Simulation summary

Sr6Te2S3Se (space group No. 5)
functional: PBEsol
longitudinal acoustic velocity (polycrystalline average): 4.311 km/s
transverse sound velocity v_t of the polycrystalline aggregate: 2.531 km/s
Debye characteristic temperature from elastic data: 268.2 K

intermetallic TaNbNi (space group No. 69)
functional: PBEsol
longitudinal acoustic velocity (polycrystalline average): 5.173 km/s
transverse sound velocity v_t of the polycrystalline aggregate: 2.520 km/s
Debye characteristic temperature from elastic data: 340.0 K

scandium nitride Sc4N3 (space group No. 221)
functional: PET-MAD-S 1.6 (machine-learned potential)
longitudinal acoustic velocity (polycrystalline average): 9.446 km/s
transverse sound velocity v_t of the polycrystalline aggregate: 5.970 km/s
Debye characteristic temperature from elastic data: 833.3 K

Sr4SeTe2S (space group No. 65)
functional: HISS+SOC
longitudinal acoustic velocity (polycrystalline average): 4.133 km/s
transverse sound velocity v_t of the polycrystalline aggregate: 2.441 km/s
Debye characteristic temperature from elastic data: 249.9 K